hexagonal In1 Mg1 [P-6m2]; r2SCAN meta-GGA; net magnetic moment μ: 0.00 μB per atom
monoclinic Br4 Cu1 Ni1 [P21]; r²SCAN+U+rVV10; net magnetic moment μ: 0.00 μB per atom
triclinic Ca1 Mo1 O7 W1 [P1]; r2SCAN meta-GGA; mean atomic volume: 13.2 A^3/atom
tetragonal Be2 La1 Si2 [I4/mmm]; r2SCAN meta-GGA; modulus of rigidity: 53.7 GPa; Young's modulus (Y): 135 GPa
V2MoO6F4 [Fmm2]; r²SCAN+rVV10; E_form: -2.44 eV atom⁻¹
monoclinic Br1 Cl3 Mn2 [P21]; r²SCAN+U+rVV10; E_form: -1.52 eV atom⁻¹
hexagonal Na2 Nb3 Tc3 Te6 [P-6]; r²SCAN+rVV10; net magnetic moment μ: 0.00 μB per atom
cubic osmium diselenide (OsSe2) [Pa-3]; r2SCAN meta-GGA; B0: 172 GPa